First-principles data

compound & space group & case & theory & remark & substitution energy E$_{sub}$ [eV] \\
\hline
delafossite CuAlO2 & R-3m & As substituting for Al, 1 in 7 & PBEsol & - & 6.52 \\
In3AlSb4 & R3m & Si substituting for Sb (site 4 of 4), 1 in 16 & HSE06 & doubtful: it includes the strain energy of another functional's geometry & 1.40 \\
La$_{2}$Ni$_{3}$MnGe$_{4}$ & P-4m2 & As on the Ge site (site 1 of 3), 1-in-16 replacement & PET-OMat-S (machine-learned potential) & - & -0.28 \\
ScCuGa$_{2}$ & P4/mmm & Lu on the Sc site, 1-in-8 replacement & BEEF-vdW & doubtful: it includes the strain energy of another functional's geometry & 0.30 \\
Ba$_{7}$Sr$_{4}$Ca & P-3m1 & La on the Sr site (site 1 of 2), 1-in-16 replacement & PET-OMat-S+D3(BJ) (machine-learned potential) & - & 0.66 \\
Nb$_{2}$V$_{2}$C$_{3}$ & R3m & Mn on the Nb site (6-fold site), 1-in-8 replacement & optB86b-vdW & doubtful: it includes the strain energy of another functional's geometry & 1.90 \\
CBTS & P3$_{1}$21 & Br on the S site (site 1 of 2), 1-in-12 replacement & PBEsol & doubtful & 0.34 \\
rock-salt gallium telluride & - & N on the Te site, 1-in-16 replacement & PET-OMat-S (machine-learned potential) & - & 1.26 \\
thortveitite-type indium disilicate & - & Fe on the Si site, 1-in-8 replacement & r2SCAN & - & 6.23 \\
wurtzite-derived zinc silicon nitride & - & In on the Si site, 1-in-8 replacement & r2SCAN-L & doubtful: it includes the strain energy of another functional's geometry & 5.57 \\
MgCd$_{4}$S$_{3}$Se$_{2}$ & Cm & Mn on the Cd site (next to 4 Se), 1-in-12 replacement & SevenNet-l3i5 (machine-learned potential) & - & 0.29 \\
La$_{2}$Ni$_{3}$Ga$_{2}$ & P2$_{1}$/m & Al on the Ga site, 1-in-8 replacement & HSE06 & doubtful: it includes the strain energy of another functional's geometry & 0.01 \\